1. LuAgTe2 in P-3m1: r²SCAN+rVV10 density 8.07 g/cm³, energy relative to competing phases 9 meV atom⁻¹, crystal binding energy relative to isolated atoms 4.16 eV/atom [measured: LuAgTe2 (trigonal, CuScS2 type, P3m1): density 8.06 g/cm³ (X-ray)]
2. scandium(III) bromide in No. 148: r²SCAN+rVV10 density 3.95 g/cm³, energy relative to competing phases -342 meV atom⁻¹, crystal binding energy relative to isolated atoms 4.12 eV/atom [measured: density 3.914 g/cm³, cohesive energy 3.68 eV per atom (heats of formation)]
3. WCrO4 in No. 13: r²SCAN density 7.83 g/cm³, crystal binding energy relative to isolated atoms 6.07 eV/atom, total DOS at the Fermi energy 0.25 per eV per atom
4. monoclinic bismuth trioxide: r²SCAN+rVV10 density 9.52 g/cm³, energy relative to competing phases -52 meV atom⁻¹, crystal binding energy relative to isolated atoms 4.07 eV/atom [measured: density 9.371 g/cm³ (α (bismite), 298 K, X-ray density), cohesive energy 1735.6 kJ/mol (298.15 K, enthalpy of atomisation at 298 K)]
5. Sr(OH)2·2H2O in No. 5: r²SCAN+rVV10 density 2.65 g/cm³, crystal binding energy relative to isolated atoms 3.94 eV/atom
6. Pt2LaSi2 in No. 139: GGA-PBE density 10.27 g/cm³, energy relative to competing phases 51 meV atom⁻¹, crystal binding energy relative to isolated atoms 5.95 eV/atom, total DOS at the Fermi energy 0.38 per eV per atom
7. AlBaSi5O2N7 in No. 1: r²SCAN density 3.69 g/cm³, energy relative to competing phases -8 meV atom⁻¹, crystal binding energy relative to isolated atoms 6.04 eV/atom
8. ZrI3 in Cmcm: r²SCAN+D4 density 5.04 g/cm³, energy relative to competing phases 35 meV atom⁻¹ [measured: ZrI3 (phase not stated): density 5.18 g/cm³]